{"formula": "trigonal Pb5BeS3Se3", "sg": "P3m1", "case": "on the lattice of Hg5BeS3Se3", "xc": "HSE06 hybrid DFT", "computed minimum direct band gap [eV]": 0.978}
{"formula": "PdZn4", "sg": "Immm", "case": "on the lattice of PdCu4", "xc": "r2SCAN meta-GGA", "Debye temperature (elastic) [K]": 341.3}
{"formula": "rhombohedral Ti2NbCo6Ni3 intermetallic", "sg": "R3m", "case": "+0.5% biaxial strain in the (11-20) plane", "xc": "DFT (PBEsol)", "V/N [Å³/atom]": 11}
{"formula": "Y2GeO5", "sg": "C2/c", "xc": "HSE06 hybrid DFT", "computed minimum direct band gap [eV]": 5.844}
{"formula": "tetragonal sodium iron sulfide (NaFeS2)", "sg": "I-42d", "xc": "r2SCAN meta-GGA", "heat of formation [eV/atom]": -0.9}
{"formula": "cubic Cs3SO4F", "sg": "P-43m", "xc": "DFT (PBEsol)", "V/N [Å³/atom]": 23}
{"formula": "hexagonal cesium tantalum fluoride (CsTaF3)", "sg": "P6_3/mmc", "xc": "PET-MAD-S 1.6 (machine-learned potential)", "lowest ω_opt(Γ) (< 0 if imaginary) [1/cm]": -59.67}
{"formula": "rhombohedral zirconium tungsten nitride (Zr4WN5)", "sg": "R-3m", "xc": "r2SCAN meta-GGA", "V/N [Å³/atom]": 12}